DFT results

According to HSE, 6H-ZnS (P63mc) has a theoretical smallest direct gap of 3.40 eV and a theoretical band gap with SOC of 3.38 eV. Measurements on ZnS (P63mc) find a band gap of 3.84 eV (6H).

At the r2SCAN+rVV10 level, K2HgNpCl6 (R3) shows a magnetization M of 0.30 μB/atom.

According to r2SCAN+U, Sr2MnTiO6 (P4/mmm) has a single-crystal elastic constant C11 of 350 GPa, a single-crystal elastic constant C12 of 107 GPa, a single-crystal elastic constant C13 of 106 GPa, a single-crystal elastic constant C33 of 350 GPa, a single-crystal elastic constant C44 of 128 GPa and a single-crystal elastic constant C66 of 128 GPa.

According to r²SCAN, Sr3Au4Ga4 (Immm) has a nearest-neighbour bond length d(Au–Ga) of 2.55 Å, a nearest-neighbour bond length d(Sr–Au) of 3.34 Å and a nearest-neighbour bond length d(Sr–Ga) of 3.41 Å.

At the r²SCAN level, Cu3Zn13 (Amm2) shows an ε″ (interband, 0.5 eV) of 44, an ε″ (interband, 0.75 eV) of 14, an ε″ (interband, 1 eV) of 6.7, an ε″ (interband, 1.25 eV) of 6.0, an ε″ (interband, 1.5 eV) of 13 and an ε″ (interband, 2 eV) of 37.

At the r²SCAN level, Eu2Sc2Ge2O (I4/mmm) shows an αs (opaque sample) of 58 %, a T_lum (film thickness 10 nm) of 37 %, a hyperbolic bandwidth of 0.00 eV and a mean imaginary dielectric constant ε₂ due to interband transitions at wavelengths of 800 to 2500 nm of 18.

According to r²SCAN, MnSi4P4 (P1) has an electron occupation of the 3d subshell per manganese atom of 6.0, a centre of gravity of the occupied Mn 3d states with respect to the Fermi energy of -1.99 eV, an electron occupation of the 3p subshell per silicon atom of 2.6, an electron occupation of the 3p subshell per phosphorus atom of 3.6 and a centre of gravity of the occupied P 3p states with respect to the Fermi energy of -4.57 eV.

According to r2SCAN+U, BaMnUO6 (P312) has an E_form of -2.83 eV atom⁻¹.

According to r2SCAN+rVV10, K2LiZnBr5 (Cmc2_1) has a me* along a of 0.26 mₑ, an electron mass parallel to the c-axis of 0.45 mₑ and an effective mass of electrons along the crystallographic b axis of 1.0 mₑ.

According to r2SCAN+U+rVV10, Rb2Cu2Cl5 (Ima2) has a Cu 3d projected DOS at the Fermi level (states/eV per Cu atom) of 0.69 and a Cl 3p projected DOS at the Fermi level (states/eV per Cl atom) of 0.18.

According to r²SCAN, Ti3Au2Al3 (Pmmm) has a nearest-neighbour bond length d(Au–Al) of 2.78 Å, a nearest-neighbour bond length d(Ti–Al) of 2.78 Å and a closest Ti–Ti contact distance of 2.81 Å.

According to r²SCAN, BaPtCuIn5 (Imm2) has a color coordinate L* of 85, an a* value of 0.00, a colour coordinate b* of 4 and a colour coordinate C* (CIELAB) of 4.

At the r2SCAN+rVV10 level, Ca4Te3I2 (C2/m) shows an electric field gradient Vzz at I of 8.28 ×10²¹ V/m², an iodine electric field gradient (EFG) asymmetry parameter of 0.19, a magnitude of e²qQ/h at the I site of 138 MHz and an I NQR frequency ν_NQR (highest line) of 41.0 MHz.

At the r²SCAN level, NiIrCuGa (F-43m) shows a nearest-neighbour bond length d(Ir–Cu) of 2.53 Å, a nearest-neighbour bond length d(Ni–Cu) of 2.53 Å and a nearest-neighbour bond length d(Ni–Ga) of 2.53 Å.

At the r²SCAN level, LaAl2Ge2 (I4/mmm) shows a reflectance at 450 nm of 63 %, a reflectance at 550 nm of 57 %, a reflectance at 633 nm of 53 % and a reflectance at 650 nm of 53 %.

At the r²SCAN level, Dy2Ru3Ga9 (Cmcm) shows an electron occupation of the 5d subshell per dysprosium atom of 2.2, a centre of gravity of the occupied Dy 5d states with respect to the Fermi energy of -2.68 eV, an electron occupation of the 4d subshell per ruthenium atom of 7.5, a centre of gravity of the occupied Ru 4d states with respect to the Fermi energy of -2.16 eV, an electron occupation of the 4s subshell per gallium atom of 1.0 and a centre of gravity of the occupied Ga 4s states with respect to the Fermi energy of -6.70 eV.